Simulation summary

Nb2Ru3Sn2 [R3m]
functional: r²SCAN
mean atomic volume: 17.5 Å3/atom

Ag2GeSiTe4 [Ama2, No. 40]
functional: GGA-PBEsol
mean atomic volume: 30.9 Å3/atom